Compound	Symmetry	System	Functional	Remark	Result
Sc2Ge2Se5	Cm	-	PET-OMat-S (machine-learned potential)	-	isotropic shear modulus μ (Hill approximation) 22.30 GPa; polycrystalline Young's modulus (Hill) 57.39 GPa; Poisson's ratio (Voigt–Reuss–Hill average) 0.287; isotropic aggregate VP 3.944 km/s; polycrystalline transverse sound velocity 2.157 km/s; ΘD (elastic) 247.4 K
LaY2Cu intermetallic	P4/mmm	-	DFT (PBEsol)	-	calculated energy band gap 0.00 eV
La3CoBi intermetallic	I4/mcm	(100) facet, d_slab = 7.4 Å	r2SCAN meta-GGA	-	work function 2.19 eV
CdZn2Te3	Imm2	(010) surface, 13.2 Å film	r²SCAN+D4	-	γ_surf 0.39 J/m^2
Ca3Ag3As2Sb	P-62m	(10-10) surface, 18.7 Å film	vdW-DF2	-	calculated energy band gap 0.00 eV
CaMgAl intermetallic	P-62m	-	HSE03	doubtful	density of states within about 0.2 eV of the Fermi energy 0.494 states/eV per atom
Al2B2GaNP4	Imm2	-	PET-MAD-S 1.6 (machine-learned potential)	-	isotropic shear modulus μ (Hill approximation) 78.36 GPa; polycrystalline Young's modulus (Hill) 191.2 GPa; highest Γ-point phonon frequency of the simulation cell 833.3 cm^-1; excess enthalpy over a mechanical mixture of Imm2 GaAl2B2N5 and Imm2 GaAl2B2P5 164.9 meV atom⁻¹; Poisson's ratio (Voigt–Reuss–Hill average) 0.220; isotropic aggregate VP 8.258 km/s
Sc2RuSn	P4/mmm	(110) surface, 9.1 Å film	r2SCAN meta-GGA	-	work function 3.99 eV
Li3NbO4	Pmn21	(110) surface, 8.5 Å film	r2SCAN meta-GGA	-	γ_surf 0.55 J/m^2
Nb2W3Mo2 intermetallic	R-3m	neutral tungsten vacancy (VW) (next to 1 Mo, 3 Nb and 4 W), 28-atom host supercell	DFT (PBEsol)	-	density of states within about 0.4 eV of the Fermi energy 0.606 states/eV per atom
ytterbium rhodium silicide	I4/mmm	iron substitutional on rhodium (FeRh), 1 in every 10 substituted	DFT (PBEsol)	doubtful	density of states within about 0.4 eV of the Fermi energy 2.531 states/eV per atom
Rb2NaTlF6 (rubidium sodium thallium fluoride)	Fm-3m	neutral thallium vacancy (VTl), 40-atom host supercell	WC	doubtful: the cell's symmetry or starting geometry may have kept it from a lower structure	total magnetization of the cell 3 Bohr magnetons; largest on-site spin moment 0.310 Bohr magnetons
trigonal BaSi2	P-3m1	(11-20) surface, 10.1 Å film	r2SCAN meta-GGA	-	γ_surf 0.48 J/m^2
LaPdZn intermetallic	P31m	hafnium substitutional on lanthanum (HfLa), 1 in every 9 substituted	r2SCAN meta-GGA	-	substitution energy E_sub 0.98 eV
Rb2BaSn2Se4 (rubidium barium tin selenide)	C2/m	-	r2SCAN meta-GGA	-	calculated energy band gap 0.94 eV
SrMg4Zn intermetallic	Pmma	neutral magnesium vacancy (VMg) (next to 8 Mg, 2 Sr and 2 Zn), 24-atom host supercell	r2SCAN meta-GGA	-	density of states within about 0.4 eV of the Fermi energy 0.474 states/eV per atom
La6Co2Pd intermetallic	P-31m	-	PET-OMat-S (machine-learned potential)	-	bulk modulus 22 GPa
Pt5Se8Te2	P-3m1	P substituting for Se (site 3 of 4), 1 in 24	HSE06+D3(BJ)	-	density of states within about 0.4 eV of the Fermi energy 0.203 states/eV per atom
AcBLi2S4	I-42m	barium substitutional on actinium (BaAc), 1 in every 4 substituted	HSE06 hybrid DFT	-	calculated largest eigenvalue gap in the neighborhood of the Fermi level 2.969 eV; calculated gap between the highest occupied and lowest unoccupied levels 0.000 eV
Hf2Ni3Cu4 intermetallic	C2/m	(001) facet, d_slab = 12.0 Å	vdW-DF-C09	doubtful: it includes the strain energy of another functional's geometry	γ_surf 2.26 J/m^2
palmierite-type Ba3Nb2O8	R-3m	germanium substitutional on oxygen (GeO) (2-fold site), 1 in every 32 substituted	r²SCAN+D3(BJ)-ATM	-	total magnetization of the cell 2 Bohr magnetons; largest on-site spin moment 0.622 Bohr magnetons
Cd2Hg3S3Se2	Imm2	(010) facet, d_slab = 6.3 Å	r²SCAN+D3(BJ)-ATM	-	γ_surf 0.41 J/m^2
RbSbF3Br	P-1	(010) surface, 6.8 Å film	r²SCAN+D4	-	EA 1.93 eV
CrPdAu2 intermetallic	P4/mmm	-	SevenNet-l3i5 (machine-learned potential)	doubtful: it relaxed to a cell whose proportions differ from the given one's by over 8%	bulk modulus 138 GPa